| Crystal | Symmetry | System | Method | Remark | Result | experiment |
|---|---|---|---|---|---|---|
| Cd₃SSeTe | Imm2, orthorhombic | - | BLYP+D3(BJ) | - | hole mass (harmonic mean over directions) 0.179 m_e; shear modulus (Hill average) 11.04 GPa; Young's modulus (Hill average) 30.92 GPa; Poisson's ratio (Hill average) 0.400; longitudinal speed of sound in a polycrystal 3.497 km/s | - |
| C₁₂H₁₀P₂Te₂ | P1, triclinic | - | r2SCAN+D3(BJ) | - | hole mass (harmonic mean over directions) 0.936 m_e | - |
| Mg₂SiGeO₆ | P1, triclinic | +1.5% uniaxial strain along [001] | r²SCAN | doubtful | hole mass (harmonic mean over directions) 1.696 m_e | - |
| K2Li4Ac2BiSb3 | Cm | - | PBEsol | - | hole mass (harmonic mean over directions) 0.249 m_e | - |
| Li₄CuBr₅ | R3m, rhombohedral | - | AM05 | - | hole mass (harmonic mean over directions) 1.232 m_e | - |
| ScLuO₃ | R3̄c, rhombohedral | - | PBEsol | - | hole mass (harmonic mean over directions) 0.813 m_e | - |
| SnSi₄O₉ | C2, monoclinic | - | r²SCAN | - | hole mass (harmonic mean over directions) 2.972 m_e | - |
| CsRb₂MnO₄ | I4̄, tetragonal | - | PBEsol | doubtful | hole mass (harmonic mean over directions) 5.520 m_e | - |
| Sb₄TeSe₃Br₄ | P3m1, trigonal | - | r2SCAN+D4 | - | hole mass (harmonic mean over directions) 0.831 m_e | - |
| Cd₃ZnHg₂O₆ | C2/c, monoclinic | - | PBEsol | doubtful | hole mass (harmonic mean over directions) 0.994 m_e | - |
| Zn4InAlO7 | P63/mmc | -2.4% uniaxial strain along [1-100] | PBEsol | - | hole mass (harmonic mean over directions) 1.242 m_e; energy relative to the unstrained cell 3.273 meV/atom; uniaxial stress, positive in tension -3.280 GPa | - |
| In₅Al₃PSb₇ | Pmm2, orthorhombic | - | r²SCAN | - | hole mass (harmonic mean over directions) 0.100 m_e | - |
| Cd2ZnC10N4O8H14Cl4 | P-1 | - | BEEF-vdW | doubtful | hole mass (harmonic mean over directions) 4.615 m_e | - |
| rhombohedral Bi₂Te₃ | - | +1.6% uniaxial strain along [0001] | HLE17 | - | hole mass (harmonic mean over directions) 0.268 m_e | unstrained Bi2Te3 (R-3m): hole mass 0.2 m_e (300 K) |
| Al2PAs | Pmn21 | - | mBJ | - | hole mass (harmonic mean over directions) 0.455 m_e | - |
| C6H7NO3 | P21/m | at 1.5 GPa | HSE06+D3(BJ) | doubtful | hole mass (harmonic mean over directions) 2.062 m_e | - |